Calculated properties

When the polar o-phase of ZrO2 (Pca2₁) (stress-free, uniform polarization reversal with the polar and spacer layers swapping roles) is calculated with HSE06 on r2SCAN+rVV10 geometries (remark: the band's highest image may be no saddle; another path to the same state is lower), the calculated energy gap (at the transition state) is 6.21 eV.
We ran rev-vdW-DF2 on NH3 adsorbed on Si-terminated CoSi2(111) (remark: this method missed its lab check on binding energies) and found that its adsorption free energy in the harmonic approximation at 200 °C and 10 Pa is 0.28 eV, its adsorption free energy in the harmonic approximation at 300 °C and 10 Pa is 0.50 eV and its adsorption free energy in the harmonic approximation at 400 °C and 10 Pa is 0.71 eV.
We ran r2SCAN + Boltzmann transport with a constant mean free path on A15 Nb3Si (r2SCAN-relaxed structure) (remark: this method missed its lab check; the lattice has imaginary phonons at 295 K in one or more functionals) and found that its 295 K ordinary Hall coeff. (low field, − for electrons, + for holes) is 1.66 ×10⁻¹⁰ m³/C.
We ran r2SCAN-D4//ωB97X-D3(BJ) on the gas-phase dissociative ionization e⁻ + BuPO3H2 → CH3CH2CH2CH2PO2OH + H⁺ + 2 e⁻ (parent molecule: butylphosphonic acid) (remark: not checked against measurements) and found that its minimum energy thermochemically required for the reaction at 0 K is 18.03 eV.
When ZnNiLa (space group P-62m) (r2SCAN-relaxed structure) is calculated with r2SCAN + spin-orbit coupling, the ρ₀λ product along a (constant mean free path approximation) is 20.0 ×10⁻¹⁶ Ω m², the resistivity–mean free path product for transport along c, constant-λ approximation is 10.3 ×10⁻¹⁶ Ω m² and the constant-mean-free-path ρλ (harmonic mean over the three principal axes) is 15.2 ×10⁻¹⁶ Ω m².
We ran LAK with a full core hole on r2SCAN geometries on an O atom (neighbours Ga at 1.88 Å (which has 3 O), In at 2.12 Å (6 O), In at 2.17 Å (6 O); 3.1 Å from the defect) at an O vacancy (charge 0; the missing O was bonded to 1 In and 2 Ga; nearest metals Ga at 1.5 Å, Ga at 1.6 Å, In at 2.3 Å, In at 3.5 Å and Ga at 3.6 Å) in amorphous ternary oxide containing indium and gallium in a mole ratio of 1 to 1 (1 eV line broadening, absolute energy scale set by the measured peak of ZnO) (remark: such values missed their lab check; a learned potential made the glass; includes a lasting rearrangement of the glass) and found that its rising-edge energy at 0.25 Mb in the O K-edge absorption spectrum is 531.64 eV, its O K-edge XAS centroid (528–548 eV) is 538.08 eV, its 1st peak energy in O K-XANES (of 2 peaks) is 533.5 eV and its E_peak (O K-edge XAS, 2nd of 2 peaks) is 539.5 eV.
When Au on Ge's site in diamond-cubic Ge (space group Fd-3m) (net spin 0 μB at charge +1 and 1 μB at charge 0) is calculated with DD-r2SCAN (remark: the spin is unsure; the carrier changes its orbital on the way; depends on the cell's size; such barriers missed their lab check, and real ones can be far lower), the classical barrier to hole trapping by the defect in charge state 0, from configuration-coordinate curves is 0.06 eV and the nonradiative hole capture barrier in the Marcus approximation, charge state 0 before capture is 0.02 eV.
We ran PBEsol on r2SCAN+rVV10 geometries on a short-circuited Mo(110)/ZrO2(001)/Mo(110) capacitor with a polar Pca2_1 film (6 cation layers in the film, Mo (bcc, Im-3m) strained to the film's in-plane lattice, sharp-interface monodomain model, P defined with respect to cubic fluorite) (remark: the same calculation in HSE06 missed its lab check; the film is so thin that its interfaces distort its middle) and found that its φBn at the interface where P points from the electrode into the film is 1.18 eV, its electron Schottky barrier height with polarization pointing toward the interface is 1.08 eV, its p-type Schottky barrier with polarisation pointing away from the interface is 2.70 eV and its hole Schottky barrier height with polarization pointing toward the interface is 2.80 eV.